Calculated properties

## the gas-phase oxidative addition Ir(C2H4)Cp + CH3CH2I → Ir(C2H4)(C2H5)CpI
ωB97X-D3(BJ) results
separation in the product of the carbon and iodine atoms whose bond was cleaved: 3.20 Å
Mayer bond order of the broken C-I bond in the product: 0.02
newly formed Ir–C bond distance in the product: 2.13 Å
Mayer bond order (MBO) of the newly formed Ir–C bond in the product: 0.86
newly formed Ir–I bond distance in the product: 2.62 Å
Mayer bond order (MBO) of the newly formed Ir–I bond in the product: 0.84

## gas-phase oxidative addition Ru(tmm)(CO)2 + CH3CH2I → Ru(C2H5)(tmm)I(CO)2, tmm: trimethylenemethane
ωB97X-D3(BJ) results
remark: a species has a lower, rearranged form
separation in the product of the carbon and iodine atoms whose bond was cleaved: 4.59 Å
Mayer bond order of the broken C-I bond in the product: 0.00
newly formed Ru–C bond distance in the product: 2.23 Å
Mayer bond order (MBO) of the newly formed Ru–C bond in the product: 0.85
newly formed Ru–I bond distance in the product: 2.71 Å
Mayer bond order (MBO) of the newly formed Ru–I bond in the product: 0.89

## transition state of the gas-phase oxidative addition RhCp + CH3CH2I → Rh(C2H5)CpI, S = 1 pathway
ωB97X-D3(BJ) results
interatomic distance R(C-I) of the cleaving bond: 2.29 Å
Mayer bond order for the C-I bond being cleaved: 0.80
forming Rh–C bond length: 2.38 Å
Mayer bond order of the incipient Rh···C bond: 0.28
forming Rh–I bond length: 2.61 Å
Mayer bond order of the incipient Rh···I bond: 0.55

## the reactant complex of the gas-phase oxidative addition Ru(tmm)(CO)2 + CH3CH2I → Ru(C2H5)(tmm)I(CO)2, singlet; tmm: trimethylenemethane
ωB97X-D3(BJ) results
length of the C–I bond that is cleaved in the reaction: 2.13 Å
Mayer bond order of the C–I bond broken in the reaction: 1.00
r(Ru–C) for the bond made in the reaction: 3.77 Å
MBO(Ru–C) for the bond formed during the reaction: 0.00
r(Ru–I) for the bond made in the reaction: 2.66 Å
MBO(Ru–I) for the bond formed during the reaction: 0.57